Simulation summary

Ta2NiS4 [P-3m1], sheet, 2 layers; rVV10; vacuum work function 5.76 eV
Cu5Au [Cmmm], (010)-oriented surface, 11.0 Å thick layer; DFT-PBEsol; vacuum work function 4.69 eV
MoV2Nb8 [C2/m], (100)-oriented surface, 7.5 Å thick layer; HSEsol; vacuum work function 4.08 eV
Sc4Co2Cu [R-3m], (0001) surface, 14.1 Å film; DFT-r2SCAN; vacuum work function 2.80 eV
NiPuC2 [Amm2], (010)-oriented surface, 9.0 Å thick layer; DFT-PBEsol; vacuum work function 3.82 eV
Lu2BiO2 [I4/mmm], (101) surface, 3.6 Å film; DFT-PBEsol (remark: doubtful); vacuum work function 3.67 eV
Sc2SbSe [P-6m2], (11-20) surface, 9.8 Å film; DFT-r2SCAN; vacuum work function 3.89 eV
HgSn3SbAs [P21/m], (010) surface, 6.1 Å film; DFT-HSE06; vacuum work function 3.95 eV
Pt4Cu [I4/m], (110) surface, 4.3 Å film; DFT (LDA); vacuum work function 5.84 eV
MoHfV2O8 [Cmm2], (100)-oriented surface, 9.8 Å thick layer; v2-sregTM; vacuum work function 5.13 eV
BaPdAg2 [R-3m], (10-10) surface, 8.0 Å film; rev-vdW-DF2 (remark: doubtful: the cells may differ in a second way, such as a distortion that only some of them made, so their differences needn't come from the stated change); vacuum work function 3.85 eV
AuNi2La2 [Cmmm], (100)-oriented surface, 7.8 Å thick layer; MGGAC; vacuum work function 3.23 eV
NiCaAsN [P4/nmm], (100)-oriented surface, 5.5 Å thick layer; BEEF-vdW; vacuum work function 3.45 eV
Zr6MoRh [I4/mmm], (100) surface, 4.6 Å film; r2SCAN+D3(BJ)-ATM; vacuum work function 3.86 eV
Ni3Sn2Sb2 [Cm], (010) surface, 6.0 Å film; DFT-r2SCAN; vacuum work function 4.54 eV
CaScPt2Al [I-4m2], (100) surface, 10.4 Å film; DFT-PBEsol; vacuum work function 3.49 eV
Ga2Mn2Si [P-3m1], (10-10)-oriented surface, 10.4 Å thick layer; HSEsol; vacuum work function 4.36 eV
Zn5Hf4Ca [P4/mmm], (110)-oriented surface, 9.4 Å thick layer; DFT-r2SCAN; vacuum work function 3.91 eV
SnNiPtSc [F-43m], (110)-oriented surface, 4.5 Å thick layer; DFT-r2SCAN; vacuum work function 3.87 eV
YPdBC, (100) film, about 9 Å thick (on the ordered crystal's own axes), with Cu for the outermost Pd; AM05; vacuum work function 3.09 eV
In2Al3Sb5 [I-4m2], (100) surface, 6.7 Å film; DFT-PBEsol (remark: doubtful); vacuum work function 4.75 eV
VWO4 [I4_1md], (110)-oriented surface, 7.1 Å thick layer; DFT-PBEsol; vacuum work function 5.08 eV
zirconium trisulfide (ZrS3), Cl dopant on a S site (Cl_S) (3-fold site) in a sheet, 16.7% Cl doping; DFT (LDA) (remark: doubtful: the k-mesh, or the interpolation on it, may be too coarse); vacuum work function 5.19 eV
Sc2As [P4/nmm], (001)-oriented surface, 7.4 Å thick layer; DFT-HSE06; vacuum work function 2.30 eV
auricupride (Cu3Au), (311)-oriented surface, 5.6 Å thick layer; r2SCAN+SOC; vacuum work function 4.71 eV
Mo6WNb3 [P2_1/m], (010)-oriented surface, 8.9 Å thick layer; DFT-HSE06; vacuum work function 4.47 eV
CrMoC [P3m1], (11-20)-oriented surface, 4.4 Å thick layer; DFT-PBEsol; vacuum work function 4.16 eV
CoNi2Cu [I4/mmm], (100) surface, 5.2 Å film; DFT (LDA); vacuum work function 5.06 eV
Zr3RhCo2Ga3 [P-62m], (10-10) surface, 6.0 Å film; HSEsol; vacuum work function 3.70 eV
Ti3Te, (111) film, about 7 Å thick, with Hf for the outermost Ti; WC; vacuum work function 4.10 eV
Bi2Ti6P, (10-10)-oriented slab, about 12 Å thick, orientation given in the ordered crystal's axes, with scandium in place of the outermost titanium; DFT (LDA) (remark: doubtful); vacuum work function 3.36 eV
IrB3 [P6_3/mmc], (11-20)-oriented surface, 4.4 Å thick layer; r2SCAN+SOC; vacuum work function 5.28 eV